[DFT (PBEsol)] Au3Er2RuSn2 in #115: formation energy = -0.5 eV/atom
[DFT (r2SCAN)] Y6AuAg5 in P2/m: formation energy = -0.4 eV/atom
[r²SCAN+D3(BJ)] GeSbSe in #12: formation energy = -0.1 eV/atom
[MACE-MPA-0 (machine-learned potential)] BGaMn in #65: formation energy = -0.3 eV/atom
[DFT (r2SCAN)] PtTa4 in #87: formation energy = -0.3 eV/atom
[hybrid DFT (HSE06)] Nb5Ni9Ti in #8: formation energy = -0.1 eV/atom
[DFT (PBEsol)] BeSe2Zn in #31: formation energy = -0.7 eV/atom
[DFT (LDA)] ordered Sn0.3125Ge0.25Si0.4375 in #6: formation energy = 0.1 eV/atom